formula & case & functional & remark & minimum F–Ga bond distance to the substrate [Å] & longest adsorbate–surface F–Ga bond [Å] & z − z(top heavy atom of the adsorbate-free surface) [Å] \\
\hline
bare (110) face of GaAs & F atom (bonded to 2 Ga of the surface) of reacted ClF3 (split into Cl (on As), F (on As) and 2 × F (on Ga)), at a coverage of 0.74/nm² & r2SCAN+rVV10 & other products may be lower & 1.94 & 2.01 & -1.1 \\